Computed values

HSE06 predicts that a manganese-on-hafnium substitution in HfO4Zr (Pc) (polar orthorhombic phase, Hf and Zr in alternate (001) planes, charge 0, spin 3/2, about C1 symmetry, nucleus: Mn with 6 O at 1.85 to 2.06 Å, part of the defect and with the most spin) (remark: transition-metal guests' couplings missed their lab check; the orbital term is left out, and may be large) has a ⁵⁵Mn isotropic hyperfine coupling constant of -124 MHz and a dipolar part T of the ⁵⁵Mn hyperfine interaction (A∥ = a_iso + 2T) of 6.35 MHz.
r2SCAN with HSE06 band edges predicts that an iodine-on-sulfur substitution in zinc-blende SZn (remark: this method missed its lab check) has a most positive thermodynamically stable charge state of 1 e and a minimum stable charge state of 0.00 e.
r2SCAN+rVV10 predicts that the band of the antisymmetric N-B stretch of BH2 bonded to B and N (2 modes per cell) at the reacting site after the step N-H* + B2H6 → N-B2H5* + H2 on β-Si3N4(0001) functionalized with NH2 at 6.0/nm² and NH at 6.0/nm² (1.5 nm² surface cell) (remark: such values missed their lab check in r2SCAN+rVV10; the product may have lower forms) has a harmonic wave number of the lowest-energy mode in the band of 714 cm-1 and a harmonic wavenumber of the highest mode in the band of 744 cm-1.
r2SCAN+rVV10//rev-vdW-DF2 gives COOH adsorbed on the Rh(111) surface with 1.3 preadsorbed Cp ligands per nm² (supercell area of 1.57 nm²) (remark: the same calculation in rev-vdW-DF2 missed its lab check on clean surfaces; the slab's lower magnetic state isn't used) a reaction energy to form it from the gases H2O, CH4 and H2 of 1.13 eV.
r2SCAN+rVV10//rev-vdW-DF2 predicts that the reaction Al(CH3)* → Al* + CH3* on Al-terminated Al3Ti(110) precovered with 10.7 C per nm² (supercell area of 1.4 nm²) (remark: the same calculation in rev-vdW-DF2 missed its lab check on clean surfaces' barriers; the layer has a lower arrangement that the search missed; the saddle has no imaginary mode on a rigid slab; the surface itself rearranges; may include a further rebuilding of the surface) has a change in apparent activation energy relative to the clean surface, both measured from the gas phase of -1.72 eV.
r2SCAN predicts that amorphous Ta2O5 with one added Ag atom (charge state +2, averaged over the lowest-energy site in each cell) (remark: a learned potential made the glass) has a net Bader charge of Ag of 1.07 e and a spin moment of the whole cell (N↑ − N↓) of 1 μB.
r2SCAN predicts that the complex formed by a nitrogen-on-oxygen substitution and a nitrogen-on-oxygen substitution in cubic In2O3 (charge +1, C2 symmetry, atom: the other of the defect's two N, with 1 N, 3 In and 1 O as neighbours) has an Einstein frequency along the stiffest axis (all other atoms fixed) of 734 cm-1, an Einstein wavenumber along the intermediate principal axis (all other atoms fixed) of 437 cm-1 and an Einstein-oscillator wavenumber ν̃_E for one atom vibrating along its axis of smallest force constant in an otherwise rigid lattice of 432 cm-1.
ωB97M-V//r2SCAN+rVV10 gives the etch step *Hf + *OH + HF(g) + HF(g) → *Hf-F + HF(g) + H2O(g) (HF turning OH into H2O, with a second HF as the proton's relay) on OH-covered amorphous HfO2 (6.7 nm⁻²) (1.19 nm² supercell) (remark: not checked against measurements; a better way to the gas may need less; one patch of a glass that a learned potential made) an E_des,total (both gaseous products) of 1.96 eV.
r2SCAN+rVV10 predicts that the reaction Zr(NMe2)2* + F* + HNMe2(g) → Zr(NMe2)3* + HF(g) at the added Zr atom (originally bonded to 6 F) on β-ZrF4(100) with one added ZrF4 unit (1.54 nm² cell) (remark: not checked against measurements; a state may be metastable) has a ΔE_uptake of the ligand of 0.47 eV.
binary-encounter-Bethe (BEB) theory on G0W0 levels//ωB97X-D3(BJ) predicts that gaseous BCl2(O2CH) (name: dichloro(formato)borane) (remark: this method missed its lab check) has a maximum total ionisation cross section by electron impact of 12.7 Å².
r2SCAN+rVV10 predicts that one Cs atom on free-standing monolayer h-BN with a six-atom hole (one ring) (at its landing site) has a net Bader charge of Cs of 0.82 e, a local magnetic moment on the Cs atom from Hirshfeld partitioning of 0.12 μB, a spin moment of the whole cell (N↑ − N↓) of 1 μB, a r_min(Cs–N) of 3.06 Å and a r_min(Cs–B) of 3.16 Å.
r2SCAN gives crystalline Si3Ge (P-4m2) with 2.5×10²⁰ cm⁻³ of N impurities at 2.08% Ge-site occupancy (chemically ordered alloy, supercell of neutral dopants, lattice constants from undoped r2SCAN, m dopant site, SOC not included) (remark: not checked against measurements; another form is close in energy, and other methods may prefer it) a N-projected weight of the conduction-band edge of 2.6 % and a CB edge exchange splitting (minority spin minus majority spin) of -0.113 eV.
HSE06 gives O-deficient site (V_O) with 2 H added, close to the a-Al2O3/a-SiO2 interface (5.2 Å into the a-Al2O3 from interface 1) (remark: one site in one model; a metastable level; the passivant doesn't stay bonded at the defect; includes a wider rearrangement of the stack; an unsure charge correction; this method missed its lab check) a (+4/+3) charge transition level above the a-Al2O3 VBM of 4.19 eV.
r2SCAN predicts that O_As near the interface of Al2O3 on In0.5Ga0.5As(001) with As termination (9.4 Å into the In0.5Ga0.5As from interface 2, the lower As-terminated (001) face of In0.5Ga0.5As against Al2O3, at a site bonded to 2 Ga + 2 In) (remark: one site in one model; one charge is only metastable; the same calculation in HSE06 missed its lab check) has a defect transition level (+1/0) above E_V of In0.5Ga0.5As of 0.58 eV, a defect transition level (+1/-1) above E_V of In0.5Ga0.5As of 0.47 eV and a defect transition level (0/-1) above E_V of In0.5Ga0.5As of 0.35 eV.
ωB97M-V/SMD//B3LYP-D4 predicts that the first intermediate in the aqueous cleavage of the Ge-N bond of GeF3-NH2 (a cluster model of the oxidised surface of a nitride of Ge) by H2O2 (keeping its O-O bond) (3 further explicit waters, etchant at 1 mol/L, associative path; at this point: adduct) has a Wiberg bond order (WBO) of the germanium–nitrogen bond to the leaving group of 0.87, a q_IAO(central Ge) of 1.84 e, an intrinsic atomic orbital (IAO) charge of the departing nitrogen of -0.95 e and a WBI of the newly formed Ge–O bond of 0.37.
rev-vdW-DF2//r2SCAN+rVV10 gives a neutral Te atom on Si's site in hydrogen-terminated Si(001)-2×1 surface, in-plane strain −1.5% (positive = tensile) (2.29 nm² supercell) (remark: r2SCAN+rVV10 missed its lab check; includes a rearrangement of the surface) a segregation energy from the ninth to the third atomic layer (under a dimer row), negative if favourable of -0.35 eV.